Simulation summary

ZrNiGe (P4/nmm), As substituting for Ge, 1 in 8 by LDA -> DOS near E_F (about ±0.4 eV) 0.561 states/eV per atom
Al3Zr5 (#140), (1 0 1) surface, 7.2 Å film by r²SCAN -> mean nearest-neighbor separation 2.835 Å, vertical distance between the film's topmost and bottommost nuclei 5.783 Å, minimum atomic pair distance r_min 2.772 Å
Ga2GeMgO6 (#15) by SevenNet-l3i5+D3(BJ) (machine-learned potential) -> mean atomic volume 12 Å³/atom
AsBaIn (#62), P-on-As substitution (P_As), 25% P by OFR2 -> DOS near E_F (about ±0.4 eV) 0.214 states/eV per atom